Simulation summary

| crystal | space group | system | method | result |
|---|---|---|---|---|
| Ni4Cu5 intermetallic | I4/mmm | - | GGA-PBEsol | near-Fermi-level density of states (DOS, window half-width ≈ 0.2 eV) 1.109 states/eV per atom; spin polarization near the Fermi level -22.28 %; arithmetic mean of the Voigt and Reuss shear moduli 74.70 GPa; E_VRH 198.7 GPa; C11 326.5 GPa; C12 92.05 GPa |
| Rh5Ge | C2/m | +3% biaxial strain in the (001) plane | rMS-RPBEl | near-Fermi-level density of states (DOS, window half-width ≈ 0.2 eV) 1.195 states/eV per atom |
| Pt7Pd intermetallic | Fm-3m | at 12 GPa | GW (G0W0 from PBEsol) | near-Fermi-level density of states (DOS, window half-width ≈ 0.2 eV) 1.649 states/eV per atom |
| Ru3Ni2Al5 | P2/m | +1.5% biaxial strain in the (001) plane, other dimensions held | r²SCAN | near-Fermi-level density of states (DOS, window half-width ≈ 0.2 eV) 0.226 states/eV per atom; E_strain 7.784 meV per atom; mean biaxial stress (tension positive) 6.580 GPa |
| Ni3AuZn | C2/c | - | DFT-LDA | near-Fermi-level density of states (DOS, window half-width ≈ 0.2 eV) 1.243 states/eV per atom |
| FeNi2Ga intermetallic | P4/mmm | - | DFT-LDA | near-Fermi-level density of states (DOS, window half-width ≈ 0.2 eV) 0.931 states/eV per atom; ⟨vF⟩ 1.928 10⁵ m/s; spin polarization near the Fermi level -72.37 %; largest single-site spin moment (m_max) 2.288 μB; MAE (positive for easy axis) 0.069 meV per atom; magnetocrystalline anisotropy energy density (positive for an easy axis) 1.017 MJ/m³ |
| Mo3Pt2Cu3 intermetallic | R32 | - | r²SCAN | near-Fermi-level density of states (DOS, window half-width ≈ 0.2 eV) 0.509 states/eV per atom; arithmetic mean of the Voigt and Reuss shear moduli 72.86 GPa; E_VRH 195.1 GPa; C11 311.4 GPa; C12 138.7 GPa; C13 139.4 GPa |
| Ti2NiCd5 intermetallic | I4/mmm | - | r²SCAN | near-Fermi-level density of states (DOS, window half-width ≈ 0.2 eV) 0.736 states/eV per atom |